GGA-PBEsol gives FeIr₄In₃ (P4/mmm) (fixed FeIr₄Al₃ cell) a single-crystal elastic constant C13 of 435.7 GPa, a single-crystal elastic constant C33 of 476.4 GPa, a single-crystal elastic constant C44 of 209.8 GPa, a maximum site-projected spin moment of 2.938 Bohr magnetons, a Poisson's ratio νH in the Hill approximation of 0.414 and a polycrystalline longitudinal sound velocity of 5.526 km/s. GGA-PBEsol gives RbLaSe2 (R-3m) (on the lattice of RbLaS2) a single-crystal elastic constant C13 of 43.43 GPa, a single-crystal elastic constant C33 of 76.12 GPa, a single-crystal elastic constant C44 of 34.95 GPa, a Poisson's ratio νH in the Hill approximation of 0.307, a polycrystalline longitudinal sound velocity of 4.068 km/s and a speed of sound (shear waves, polycrystal) of 2.146 km/s. r²SCAN gives V₂CrIr₉ (P4/mmm) a single-crystal elastic constant C13 of 221.0 GPa, a single-crystal elastic constant C33 of 559.3 GPa, a single-crystal elastic constant C44 of 273.6 GPa, a maximum site-projected spin moment of 2.492 Bohr magnetons, a Poisson's ratio νH in the Hill approximation of 0.223 and a polycrystalline longitudinal sound velocity of 5.799 km/s. r²SCAN predicts that Fe₂Co₂Al (R3̄m) has a single-crystal elastic constant C13 of 78.75 GPa, a single-crystal elastic constant C33 of 362.6 GPa, a single-crystal elastic constant C44 of 93.16 GPa, a maximum site-projected spin moment of 2.853 Bohr magnetons, an orbital contribution to the magnetic moment of the most magnetic element of 0.043 Bohr magnetons and a Poisson's ratio νH in the Hill approximation of 0.244. GGA-PBEsol gives Ba2Fe2OSe2F2 (I4/mmm) a single-crystal elastic constant C13 of 45.86 GPa, a single-crystal elastic constant C33 of 77.57 GPa, a single-crystal elastic constant C44 of 39.94 GPa, a maximum site-projected spin moment of 3.289 Bohr magnetons, a Poisson's ratio νH in the Hill approximation of 0.284 and a polycrystalline longitudinal sound velocity of 4.356 km/s. GGA-PBEsol gives Ni3FePt4 (P4/mmm) a single-crystal elastic constant C13 of 190.7 GPa, a single-crystal elastic constant C33 of 319.6 GPa, a single-crystal elastic constant C44 of 131.9 GPa, a maximum site-projected spin moment of 2.902 Bohr magnetons, a Poisson's ratio νH in the Hill approximation of 0.310 and a polycrystalline longitudinal sound velocity of 4.881 km/s. optPBE-vdW gives Ru2RhAl (P4/mmm) a single-crystal elastic constant C13 of 184.9 GPa, a single-crystal elastic constant C33 of 325.6 GPa, a single-crystal elastic constant C44 of 126.2 GPa, a Poisson's ratio νH in the Hill approximation of 0.344, a polycrystalline longitudinal sound velocity of 5.841 km/s and a speed of sound (shear waves, polycrystal) of 2.850 km/s. r²SCAN gives BaCaPb (P4/nmm) a single-crystal elastic constant C13 of 19.27 GPa, a single-crystal elastic constant C33 of 45.93 GPa, a single-crystal elastic constant C44 of 13.55 GPa, a Poisson's ratio νH in the Hill approximation of 0.248, a polycrystalline longitudinal sound velocity of 3.009 km/s and a speed of sound (shear waves, polycrystal) of 1.742 km/s.